Computed values

Formula; Symmetry; System; Method; Result
Cd2STe; Cm, No. 8; +2% biaxial strain parallel to (010); r2SCAN; "energy difference ΔE with respect to the unstrained lattice 5.238 meV/atom; average of the two in-plane principal stresses (tension taken as positive) 1.529 GPa"
BN; F-43m; -2% biaxial strain in the (001) plane; PBE+D4; "energy difference ΔE with respect to the unstrained lattice 14.05 meV/atom; average of the two in-plane principal stresses (tension taken as positive) -19.36 GPa"
VSnSe4; -; atomically thin sheet, in-plane εxx = εyy = +1.6%; SevenNet-0 (machine-learned potential); "energy difference ΔE with respect to the unstrained lattice 2.896 meV/atom; average in-plane stress σ2D (+ tensile, − compressive) 0.698 N/m"
SnSiGe2; R3m, No. 160; +1% biaxial strain parallel to (0001); SevenNet-l3i5 (machine-learned potential); "energy difference ΔE with respect to the unstrained lattice 1.718 meV/atom; average of the two in-plane principal stresses (tension taken as positive) 1.072 GPa"